First-principles data

[r2SCAN+rVV10] monoclinic thallium oxide Tl4O3 in P2_1/m, No. 11: calculated E_g^dir (with SOC) = 1.07 eV
[r2SCAN+rVV10] Ca3BiAs in Pmmn: calculated E_g^dir (with SOC) = 0.73 eV
[r²SCAN] tetragonal Ba2AgCuTe2F2 in P-4m2, No. 115: calculated E_g^dir (with SOC) = 1.60 eV
[r²SCAN] monoclinic potassium sodium tungsten oxide KNa3WO5 in C2/m, No. 12: calculated E_g^dir (with SOC) = 4.21 eV